DFT results

Q: What does ωB97M-V//ωB97X-D3(BJ) give for gaseous AsH2Br (name: bromoarsine)?
A: The Br 4p share of the orbital emptied by vertical ionization is 57 %, the As 4p share of the orbital emptied by vertical ionization is 27 %, the As 4s share of the orbital emptied by vertical ionization is 8 %, the H 1s share of the orbital emptied by vertical ionization is 7 % and the root-mean-square radius of the orbital emptied by vertical ionization is 1.9 Å.

Task: estimate the ωB97M-V//ωB97X-D3(BJ) result for gaseous CrBr2 (name: chromium dibromide) (remark: spin-contaminated).
Answer: Br 4p share of the orbital emptied by vertical ionization 55 %, Cr 3d share of the orbital emptied by vertical ionization 43 % and root-mean-square radius of the orbital emptied by vertical ionization 1.9 Å

Q: What does ωB97M-V//ωB97X-D3(BJ) give for gaseous SF3Br (name: bromotrifluorosulfur)?
A: The Br 4p share of the orbital emptied by vertical ionization is 33 %, the F 2p share of the orbital emptied by vertical ionization is 33 %, the S 3p share of the orbital emptied by vertical ionization is 19 %, the S 3s share of the orbital emptied by vertical ionization is 12 % and the root-mean-square radius of the orbital emptied by vertical ionization is 1.8 Å.

Task: estimate the ωB97M-V//ωB97X-D3(BJ) result for gaseous [ZnBr2]2 (name: zinc dibromide dimer).
Answer: Br 4p share of the orbital emptied by vertical ionization 98 % and root-mean-square radius of the orbital emptied by vertical ionization 1.8 Å

Task: estimate the ωB97M-V//ωB97X-D3(BJ) result for gaseous HfCl3Br (name: bromotrichlorohafnium).
Answer: Br 4p share of the orbital emptied by vertical ionization 79 %, Cl 3p share of the orbital emptied by vertical ionization 18 % and root-mean-square radius of the orbital emptied by vertical ionization 1.9 Å